DFT results

alpha-cristobalite SiO2, temperature: 600 by Boltzmann equation in r²SCAN -> mean width of the phonons, as a share of their frequency, at 600 K by the Boltzmann equation in r2SCAN 11.70 %